Q: What does r2SCAN meta-GGA give for a slab model of the (001) surface of Au2Al (~11 Å thick, outermost Au replaced by Zn)?
A: The density of states within about 0.2 eV of the Fermi level is 0.384 states/eV per atom.

Q: What does r²SCAN+SOC give for the In3Te(110) surface (P4/mmm) (film thickness 13.9 Å)?
A: The density of states within about 0.2 eV of the Fermi level is 0.352 states/eV per atom.

Q: What does DFT (PBEsol) give for the (100) surface of Ta2CoSi2 (C2/m) (4.2 Å film)?
A: The density of states within about 0.2 eV of the Fermi level is 0.829 states/eV per atom.

Task: estimate the LDA (VWN) result for the (101) surface of Y4AgZn (P4/mmm) (10.2 Å film).
Answer: density of states within about 0.2 eV of the Fermi level 1.441 states/eV per atom

Task: estimate the HSE06 hybrid DFT result for the Li2MgIn(110) surface (Fm-3m) (film thickness 7.0 Å).
Answer: density of states within about 0.2 eV of the Fermi level 0.392 states/eV per atom

Task: estimate the DFT (PBEsol) result for the YbAu3(100) surface (Pmmn) (film thickness 7.4 Å) (remark: doubtful).
Answer: density of states within about 0.2 eV of the Fermi level 3.052 states/eV per atom

Q: What does DFT (PBEsol) give for the (10-10) surface of UOs2 (P63/mmc) (14.0 Å film)?
A: The density of states within about 0.2 eV of the Fermi level is 2.017 states/eV per atom.

Q: What does DFT (PBEsol) give for the Mg2Zn3Al2(100) surface (C2/m) (film thickness 9.1 Å)?
A: The density of states within about 0.2 eV of the Fermi level is 0.296 states/eV per atom.

Q: What does WC give for the YAgCuIn(110) surface (F-43m) (film thickness 4.8 Å)?
A: The density of states within about 0.2 eV of the Fermi level is 0.550 states/eV per atom.

Q: What does HSE06 hybrid DFT give for the LaSc2Ga2(100) surface (I4/mmm) (film thickness 8.8 Å)?
A: The density of states within about 0.2 eV of the Fermi level is 0.764 states/eV per atom.

Q: What does DFT (PBEsol) give for the NbPt8(001) surface (I4/mmm) (film thickness 3.9 Å)?
A: The density of states within about 0.2 eV of the Fermi level is 1.149 states/eV per atom.

Task: estimate the r2SCAN meta-GGA result for the (110) surface of TaCu2Al (P4/mmm) (10.1 Å film).
Answer: density of states within about 0.2 eV of the Fermi level 0.550 states/eV per atom

Q: What does HSE06 hybrid DFT give for the (100) surface of Ta7Nb (I4/mmm) (11.6 Å film)?
A: The density of states within about 0.2 eV of the Fermi level is 0.994 states/eV per atom.

Task: estimate the DFT (PBEsol) result for the B1 AmP(110) surface (film thickness 10.0 Å).
Answer: density of states within about 0.2 eV of the Fermi level 1.487 states/eV per atom, spin polarisation near the Fermi level 92.59 % and largest spin moment on one atom 5.964 μB

Task: estimate the rev-vdW-DF2 result for the Sr8RhAu2(110) surface (C2/m) (film thickness 7.6 Å).
Answer: density of states within about 0.2 eV of the Fermi level 0.609 states/eV per atom

Task: estimate the DFT (PBEsol) result for the TiMo(100) surface (Pmmn) (film thickness 6.6 Å).
Answer: density of states within about 0.2 eV of the Fermi level 1.475 states/eV per atom